Calculated properties

Within DFT-r2SCAN, an O atom (bonded to 4 Zn at 1.97 to 2.00 Å) in amorphous oxide of In and Zn in the atomic ratio 1:3 (defect-free, melt-quenched sample 7) (remark: such values missed their lab check; a learned potential made the glass) is found to have a NQCC C_Q for ¹⁷O of -2.09 MHz and an EFG asymmetry parameter η of 0.79.